First-principles data

Task: estimate the HSE06+BSE result for orthorhombic CS2 (space group #64) (0.5 GPa).
Answer: median energy of the optical transitions 7.018 eV

Task: estimate the r2SCAN result for trigonal Co3In2 (space group #164).
Answer: energy of formation 0.1 eV/atom